Simulation summary

γ-manganese(II) sulfide (#186) was studied in PBEsol (remark: not the ground state), where its net magnetization equals 2.44 μB per atom.

Within BEEF-vdW, Mg2In2S3Te2 (P-3m1) is found to have a harmonic mean of the directional hole effective masses of 0.291 m₀.